## β-Si3N4 (P63/m), C on Si's site next to Ti on Si's site, net spin 0 μB at charge 0 and 1 μB at charge -1, in a metastable form at charge -1
HISS results
configuration coordinate displacement ΔQ for the 0/-1 transition: 1.07 amu^½ Å
maximum atomic displacement between charge states 0 and -1: 0.09 Å

## Mo(110)/a-Al2O3/Mo(110) (+6.2 O/nm²), O atom (bonded to 3 Al at 1.75 to 1.94 Å; 2.4 Å from the defect's centre; 3.0 Å into the amorphous Al2O3 from the electrode's outer plane) at an O vacancy (1.2 Å outside the electrode's outer plane) in a stack
LAK ΔSCF on r²SCAN geometries results
remark: atoms' shifts narrowly missed their lab check; one small model of the interface; the stack has a lower, rebuilt form; the oxide's binding energies are probably too high
O 1s CEBE (zero at E_F, scale calibrated to one measured line): 531.28 eV

## acetylacetone (enol) adsorbed on bare tetragonal W2N(001), of the β-Mo2N type, coverage 0.68 per nm², intact
rev-vdW-DF2 results
remark: the same calculation in r2SCAN+rVV10 missed its lab check; the surface is metastable, as it has a lower form
adsorbate binding energy E_b (more negative = stronger binding): -3.38 eV

## second transition state for Hf–O bond cleavage in Hf(OH)F2-OHf(OH)3 (HfO2 cluster model) by HCl in aqueous solution, 3 further explicit waters, etchant at 1 mol/L, its parts already together, a path on which the metal first binds the new group; at this point: Hf-O breaks
B3LYP-D4/C-PCM results
internuclear distance of the scissile Hf–O bond to the leaving group: 3.240 Å
imaginary frequency magnitude: 86 cm⁻¹

## Rh(hfac)(CO)2* dissociation to Rh(CO)2* + hfac* on the (100) facet of rhodium, hfac: hexafluoroacetylacetonate
harmonic transition-state theory on rev-vdW-DF2 results
remark: this method missed its lab check on barriers; the saddle has no imaginary mode on a rigid slab; the barrier may be too low, as DFT didn't follow the whole path
log10 of the rate constant of the forward reaction in s⁻¹ at 200 °C: 3.9
log10 of the rate constant of the forward reaction in s⁻¹ at 300 °C: 5.5
log10 of the rate constant of the forward reaction in s⁻¹ at 400 °C: 6.7
log10 of the reverse rate constant in s⁻¹ at 300 °C, per site at unit coverages: 5.5
log10 of the reactive uptake coefficient per gas-surface collision at T = 300 °C: 0.0

## reaction CoCp(CO)2(g) + 1/2 CH3CH2OH(g) → Co(s) + CpH(g) + 1/2 CH3CHO(g) + 2 CO(g)
RPBE//rev-vdW-DF2 results
remark: this method missed its lab check, putting depositions too far uphill
electronic energy change of the reaction, ΔE: 1.87 eV
ΔG_rxn (200 °C, each gas at 1 bar): 0.26 eV
ΔG_rxn (300 °C, each gas at 1 bar): -0.04 eV
ΔG_rxn (400 °C, each gas at 1 bar): -0.33 eV

## diffusion of the pair of substitutional B and a vacancy on Si sites along the (114)[1-10] symmetric tilt grain boundary in C11b MoSi2
r²SCAN results
remark: not checked against measurements
ΔE_m ([1-10]): 1.49 eV
ΔE_m ([22-1]): 2.59 eV
lowest-direction migration energy relative to bulk: 0.88 eV
migration barrier in the easiest direction minus the bulk's, plus the segregation energy: -2.56 eV

## Q³ α-cristobalite SiO2(101) surface (4.9 SiOH nm⁻²), gain peak (mostly the N-H stretch of NH bonded to C and Hf) in the infrared difference spectrum (after less before, reacting groups only, field normal to the surface, 20 cm-1 line width) of the step O-HfCl3* + MeNH2 → O-HfCl2(NHMe)* + HCl (earlier: HfCl4 binds at O-H and loses Cl as HCl), 1.6 nm² cell
r²SCAN+rVV10 results
remark: such values missed their lab check in r2SCAN+rVV10; the product may have lower forms
ω_harm: 3457 cm⁻¹

## wurtzite zinc monoxide (P6_3mc), complex of Cu incorporated on the Zn sublattice and an O vacancy defect, charge 0, spin 1/2, about Cs symmetry, nucleus: O with 4 Zn at 1.97 to 2.01 Å, 3.12 Å from the atom with the most spin
r²SCAN on HSE06 geometries results
remark: this charge is never the stable one
site spin magnetisation (Voronoi-cell integration): 0.012 electrons

## 1 ML H on diamond(111), i.e. one H atom per top-layer C atom, etch step (*C)3CH + CH3(g) → (*C)3C• + CH4(g) (CH3• taking H), 0.88 nm² cell
rev-vdW-DF2//r²SCAN+rVV10 results
remark: not checked against measurements
adsorption energy of the pre-reaction complex (negative if exothermic): -0.13 eV
reaction energy from separated reactants to separated products: -0.33 eV
ΔE_rxn from isolated reactants to adsorbed products (before desorption): -0.48 eV
desorption energy E_des of the volatile product: 0.14 eV

## uncovered (111) face of In2O3 in its bixbyite form, C atom (bonded to 3 H and Si; C-Si 1.86 Å) of intact adsorbed SiMe3(NMe2), coverage 0.56 per nm²
r²SCAN on r²SCAN+rVV10 geometries results
atoms-in-molecules (AIM) charge on C in the ground state: -0.83 e
Bader charge of C with the core hole (hole charge included): -1.45 e
Bader electrons gained by the adsorbate upon core-hole creation (overestimates the charge transfer): 0.12

## β-gallia (C2/m), complex of Ca incorporated on the Ga sublattice and Zn incorporated on the Ga sublattice, charge -1, spin 1/2, on the Ga site with 4 O at a mean 1.84 Å and the Ga site with 6 O at a mean 2.00 Å, about C1 symmetry, nucleus: O with 3 Ga at 1.86 to 1.98 Å, 2.98 Å from the atom with the most spin
PBEsol on HSE06 geometries results
isotropic hyperfine parameter a for ¹⁷O: -0.58 MHz
uniaxial hyperfine constant b of the oxygen-17 nucleus (A∥ = a + 2b): -5.92 MHz
¹⁷O NQCC: 5.49 MHz
site spin magnetisation (Voronoi-cell integration): 0.035 electrons